Q: What does r²SCAN give for SnIn₅AgCu (space group #99) (under 0.5 GPa pressure) (remark: doubtful)?
A: The density of electronic states g(E) within roughly 0.2 eV on either side of the Fermi level is 0.334 states/eV per atom.

Task: estimate the PBEsol+D3(BJ) result for ordered K₀.₅Li₀.₅Au (space group #123) (under 2 GPa pressure).
Answer: density of electronic states g(E) within roughly 0.2 eV on either side of the Fermi level 0.239 states/eV per atom

Q: What does GGA-PBE give for tetragonal BaFe2As2 (space group I4/mmm)?
A: The density of electronic states g(E) within roughly 0.2 eV on either side of the Fermi level is 0.624 states/eV per atom.

Q: What does DFT-LDA give for Co₂Rh (space group #12) (-2% axial strain in the [010] direction)?
A: The density of electronic states g(E) within roughly 0.2 eV on either side of the Fermi level is 1.647 states/eV per atom, the electron spin polarization in an energy window around E_F is -5.55 % and the largest local magnetic moment (spin contribution) is 1.508 Bohr magnetons.

Q: What does PBE+D3(BJ) give for Sn₃Ag₂Au (space group #42) (-2% axial strain in the [100] direction)?
A: The density of electronic states g(E) within roughly 0.2 eV on either side of the Fermi level is 0.347 states/eV per atom, the strain energy is 2.582 meV/atom and the uniaxial stress (tension positive) is -1.911 GPa.

Task: estimate the PBEsol+D3 result for a 2D sheet of Sn₃CuO₄ (uniaxial ΔL/L_0 = +6% along the in-plane direction orthogonal to a shortest lattice vector).
Answer: density of electronic states g(E) within roughly 0.2 eV on either side of the Fermi level 0.327 states/eV per atom and largest local magnetic moment (spin contribution) 0.006 Bohr magnetons

Q: What does GGA-PBE give for ThCr2Si2-type KNi₂Se₂?
A: The density of electronic states g(E) within roughly 0.2 eV on either side of the Fermi level is 1.196 states/eV per atom, the polarization-averaged intraband plasma energy is 3.126 eV, the free-carrier plasma energy in the ab plane is 3.520 eV, the intraband plasma energy for polarisation parallel to the c axis is 2.131 eV, the ρ_0λ averaged over transport directions is 13.77 10⁻¹⁶ Ω m² and the ρλ figure of merit for basal-plane transport is 10.63 10⁻¹⁶ Ω m².

Q: What does GGA-PBEsol give for AgLi₃ (space group #225)?
A: The density of electronic states g(E) within roughly 0.2 eV on either side of the Fermi level is 0.390 states/eV per atom and the average band velocity magnitude at E_F is 7.198 10⁵ m/s.

Task: estimate the GGA-PBEsol result for NiPtIr₂Si₄ (space group #6).
Answer: density of electronic states g(E) within roughly 0.2 eV on either side of the Fermi level 0.243 states/eV per atom

Q: What does GGA-PBE give for VTiO₄ (space group #119) (+1.5% isotropic strain within the (110) plane)?
A: The density of electronic states g(E) within roughly 0.2 eV on either side of the Fermi level is 0.516 states/eV per atom, the electron spin polarization in an energy window around E_F is 95.88 % and the largest local magnetic moment (spin contribution) is 0.969 Bohr magnetons.

Q: What does GGA-PBEsol give for Ni₃Co₂Cu₃ (space group #115)?
A: The density of electronic states g(E) within roughly 0.2 eV on either side of the Fermi level is 1.202 states/eV per atom, the electron spin polarization in an energy window around E_F is -70.29 % and the largest local magnetic moment (spin contribution) is 1.625 Bohr magnetons.

Task: estimate the PW91 result for Ba3N (space group P63/mcm).
Answer: density of electronic states g(E) within roughly 0.2 eV on either side of the Fermi level 0.775 states/eV per atom

Q: What does GGA-PBE give for V₄MoC₅ (space group #166) (under 8 GPa pressure)?
A: The density of electronic states g(E) within roughly 0.2 eV on either side of the Fermi level is 0.568 states/eV per atom.

Q: What does r²SCAN give for AlCoTaTi (space group #47) (shear strain of +3.38% between the [001] and [100] directions)?
A: The density of electronic states g(E) within roughly 0.2 eV on either side of the Fermi level is 1.007 states/eV per atom and the average band velocity magnitude at E_F is 3.411 10⁵ m/s.

Q: What does r²SCAN+SOC give for Th₂AsN₂ (space group #139) (under 2 GPa pressure)?
A: The density of electronic states g(E) within roughly 0.2 eV on either side of the Fermi level is 0.509 states/eV per atom.

Task: estimate the GGA-PBE result for AgAu (space group #194).
Answer: density of electronic states g(E) within roughly 0.2 eV on either side of the Fermi level 0.273 states/eV per atom

Task: estimate the AM05 result for BiCa₆SiN₂ (space group #225).
Answer: density of electronic states g(E) within roughly 0.2 eV on either side of the Fermi level 0.501 states/eV per atom

Task: estimate the rSCAN result for ordered PdNiGe₀.₅Si₁.₅ (space group #6) (+3% biaxial strain in (001), no Poisson relaxation).
Answer: density of electronic states g(E) within roughly 0.2 eV on either side of the Fermi level 0.284 states/eV per atom

Q: What does DFT-LDA give for SnSeTe (space group #164) (constrained to the WSeTe lattice)?
A: The density of electronic states g(E) within roughly 0.2 eV on either side of the Fermi level is 0.574 states/eV per atom.

Q: What does WC give for MoTi2Al6 (space group C222)?
A: The density of electronic states g(E) within roughly 0.2 eV on either side of the Fermi level is 0.933 states/eV per atom.

Q: What does r²SCAN give for WTaS₂Se₂ (space group #156) (-1.5% isotropic strain within the (0001) plane) (remark: doubtful: the average over energy may be far from the value at the Fermi level itself, and can even change the other way)?
A: The density of electronic states g(E) within roughly 0.2 eV on either side of the Fermi level is 0.412 states/eV per atom.

Task: estimate the LAK result for AuAgPb6 (space group R-3m).
Answer: density of electronic states g(E) within roughly 0.2 eV on either side of the Fermi level 0.415 states/eV per atom

Q: What does GGA-PBEsol give for AlScSb₂ (space group #123)?
A: The density of electronic states g(E) within roughly 0.2 eV on either side of the Fermi level is 0.407 states/eV per atom, the average band velocity magnitude at E_F is 5.572 10⁵ m/s, the Voigt–Reuss–Hill shear modulus is 24.05 GPa, the Young's modulus E in the Hill approximation is 64.44 GPa, the C11 is 105.5 GPa and the C12 is 73.05 GPa.

Task: estimate the GGA-PBE result for CrCuInAl (space group P4mm) (remark: not the ground state).
Answer: density of electronic states g(E) within roughly 0.2 eV on either side of the Fermi level 0.457 states/eV per atom, average band velocity magnitude at E_F 4.290 10⁵ m/s, electron spin polarization in an energy window around E_F -25.89 % and largest local magnetic moment (spin contribution) 2.424 Bohr magnetons